ωB97X-D3(BJ) run on reactant-side complex (gas-phase protolysis, Ta(CH3)3Cl2 + HCOOH → Ta(HCOO)(CH3)2Cl2 + CH4), in the singlet electronic state finished: entropy at 298 K and 1 bar relative to the separated reactants = -165.2 J/(mol K), Cl-H distance (additional bond between the two reactants) = 2.14 Å, Cl-H Mayer bond order (additional bond between the two reactants) = 0.12, total Hirshfeld charge on the first reactant's atoms = -0.13 e
ωB97X-D3(BJ) run on the reactant complex of the gas-phase ligand exchange NbH2Cl3 + SiH4 → NbH3Cl2 + SiH3Cl, singlet finished: entropy at 298 K and 1 bar relative to the separated reactants = -136.3 J/(mol K), Nb-Si distance (additional bond between the two reactants) = 3.24 Å, Nb-Si Mayer bond order (additional bond between the two reactants) = 0.20, total Hirshfeld charge on the first reactant's atoms = -0.07 e
ωB97X-D3(BJ) run on product complex of the vapor-phase ligand redistribution Al(C2H5)Cl2 + Zn(C2H5)2 → Al(C2H5)2Cl + Zn(C2H5)Cl, in the singlet electronic state finished: entropy at 298 K and 1 bar relative to the separated reactants = -186.9 J/(mol K), Cl-Zn distance (additional bond between the two reactants) = 2.35 Å, Cl-Zn Mayer bond order (additional bond between the two reactants) = 0.54, total Hirshfeld charge on the first reactant's atoms = -0.08 e
ωB97X-D3(BJ) run on product complex of the gas-phase ligand exchange Mo((CH3)3CN)2(N(CH3)2)2 + SiH2Cl2 → MoH((CH3)3CN)2(N(CH3)2) + SiHCl2N(CH3)2, in the singlet electronic state finished: entropy at 298 K and 1 bar relative to the separated reactants = -232.4 J/(mol K), N-Si distance (additional bond between the two reactants) = 1.95 Å, N-Si Mayer bond order (additional bond between the two reactants) = 0.67, total Hirshfeld charge on the first reactant's atoms = 0.25 e
ωB97X-D3(BJ) run on the reactant complex of the gas-phase addition MoO2(acac)2 + N2H4 → MoO(NH2NH)(acac)2(OH), singlet; acac: acetylacetonate finished: entropy at 298 K and 1 bar relative to the separated reactants = -154.3 J/(mol K), total Hirshfeld charge on the first reactant's atoms = 0.04 e
ωB97X-D3(BJ) (ωB97X-V for some structures) run on product complex of the vapor-phase ligand redistribution WH3(O)Cl + SiH4 → WH4(O) + SiH3Cl, in the singlet electronic state finished: entropy at 298 K and 1 bar relative to the separated reactants = -140.4 J/(mol K)
ωB97X-D3(BJ) run on an intermediate of the gas-phase ligand exchange WHF5 + BH3 → WH2F4 + BH2F, singlet, with both the old and the new bonds finished: entropy at 298 K and 1 bar relative to the separated reactants = -163.1 J/(mol K), W-B distance (additional bond between the two reactants) = 2.53 Å, W-B Mayer bond order (additional bond between the two reactants) = 0.25, total Hirshfeld charge on the first reactant's atoms = 0.05 e
ωB97X-D3(BJ) run on product complex of the gas-phase ligand exchange Ti(N(CH3)2)4 + Al(CH3)2Cl → Ti(N(CH3)2)3Cl + Al(N(CH3)2)(CH3)2, in the singlet electronic state finished: entropy at 298 K and 1 bar relative to the separated reactants = -243.5 J/(mol K), N-Al distance (additional bond between the two reactants) = 1.94 Å, N-Al Mayer bond order (additional bond between the two reactants) = 0.58, total Hirshfeld charge on the first reactant's atoms = 0.30 e
ωB97X-D3(BJ) run on reactant-side complex (gas-phase protolysis, PtF6 + HBr → PtBrF5 + HF), on the triplet surface finished: entropy at 298 K and 1 bar relative to the separated reactants = -96.5 J/(mol K), F-Br distance (additional bond between the two reactants) = 2.25 Å, F-Br Mayer bond order (additional bond between the two reactants) = 0.42, total Hirshfeld charge on the first reactant's atoms = -0.50 e, net spin population on the first reactant's atoms = 1.36
ωB97X-D3(BJ) run on product complex of the gas-phase ligand exchange Mo(CH2CHCH2)Cp(CO)2 + SiH2Cl2 → MoHCp(CO)2 + SiHCl2CH2CHCH2, in the singlet electronic state finished: entropy at 298 K and 1 bar relative to the separated reactants = -162.2 J/(mol K), Mo-Si distance (additional bond between the two reactants) = 2.47 Å, Mo-Si Mayer bond order (additional bond between the two reactants) = 0.72, Mo-H distance (additional bond between the two reactants) = 1.72 Å, Mo-H Mayer bond order (additional bond between the two reactants) = 0.55, C-H distance (shorter additional bond between the two reactants) = 1.91 Å
ωB97X-D3(BJ) run on the product complex of the gas-phase ligand exchange Co(Me-amd)2 + SiH2Cl2 → Co(Me-amd)Cl + SiH2ClN(C(CH3)(NCH3))(CH3), quartet; Me-amd: N,N'-dimethylacetamidinate finished: entropy at 298 K and 1 bar relative to the separated reactants = -176.8 J/(mol K), total Hirshfeld charge on the first reactant's atoms = 0.25 e, net spin population on the first reactant's atoms = 2.89
ωB97X-D3(BJ) (ωB97X-V for some structures) run on the reactant complex of the gas-phase protolysis Ni(acac)2 + HCOOH → Ni(HCOO)(acac) + Hacac, triplet; Hacac: acetylacetone (enol), acac: acetylacetonate (remark: a ground state's spin is unsure) finished: entropy at 298 K and 1 bar relative to the separated reactants = -171.7 J/(mol K)
ωB97X-D3(BJ) run on reactant-side complex (gas-phase protolysis, Ti(OH)3F + H2O → Ti(OH)4 + HF), in the singlet electronic state finished: entropy at 298 K and 1 bar relative to the separated reactants = -140.7 J/(mol K), total Hirshfeld charge on the first reactant's atoms = -0.16 e
ωB97X-D3(BJ) run on intermediate complex in the ligand exchange VOCl3 + Al(C2H5)3 → VO(C2H5)Cl2 + Al(C2H5)2Cl in the gas phase, singlet, containing the reactant's V–Cl bond and the product's V–C bond but no other reacting bond finished: entropy at 298 K and 1 bar relative to the separated reactants = -192.5 J/(mol K), O-Al distance (additional bond between the two reactants) = 1.83 Å, O-Al Mayer bond order (additional bond between the two reactants) = 0.69, total Hirshfeld charge on the first reactant's atoms = -0.29 e
ωB97X-D3(BJ) run on encounter complex of the gas-phase oxidative addition Rh(Me-amd)(CO) + HBr -> RhH(Me-amd)Br(CO), singlet; Me-amd: N,N'-dimethylacetamidinate finished: entropy at 298 K and 1 bar relative to the separated reactants = -135.7 J/(mol K), total Hirshfeld charge on the first reactant's atoms = -0.19 e
ωB97X-D3(BJ) run on intermediate of the gas-phase ligand exchange Hf(N(CH3)2)4 + BCl3 → Hf(N(CH3)2)3Cl + BCl2N(CH3)2, S = 0, new bonds formed and old bonds not yet broken finished: entropy at 298 K and 1 bar relative to the separated reactants = -217.2 J/(mol K), Hf-Cl distance (additional bond between the two reactants) = 2.81 Å, Hf-Cl Mayer bond order (additional bond between the two reactants) = 0.32, total Hirshfeld charge on the first reactant's atoms = 0.12 e